Simulation summary

Calculations on Ca_{Mg} in Mg2MnO3 (magnesium manganese oxide) (space group #12) (1 in every 8 substituted) with GAM (remark: doubtful: it includes the strain energy of another functional's geometry) yield a substitutional energy of 0.03 eV. With GGA-PBEsol, we obtain for Cl_{F} (4-fold site) in NaF3 (sodium fluoride) (space group #166) (1 in every 24 substituted) a substitutional energy of 0.66 eV. Calculations on Pb substituting for Sb in BaRh2Sb (space group R-3m) (1 in 8) with r²SCAN+rVV10 yield a substitutional energy of 1.23 eV. Calculations on Se_{I} (site 2 of 3) in Ge3 I5 La6 (space group #2) (1 in every 10 substituted) with GGA-PBEsol yield a substitutional energy of 0.33 eV.